Q: What does r2SCAN+rVV10 give for the band of the bend of OH bonded to Hf and Si (mixed with the Si-O stretch of O bonded to Hf and Si; 2 modes per cell) at the reacting site after the step O-HfBr3* + NH3 → O-HfBr2(NH2)* + HBr (earlier: HfBr4 binds at O-H and loses Br as HBr) on α-cristobalite SiO₂(101) surface with 4.9 single silanol groups per nm² (1.6 nm² cell) (remark: such values missed their lab check in r2SCAN+rVV10; the product may have lower forms)?
A: The intensity-weighted band center in the harmonic approximation is 1041 1/cm and the harmonic vibrational frequency upon H-to-D isotopic substitution is 966 1/cm.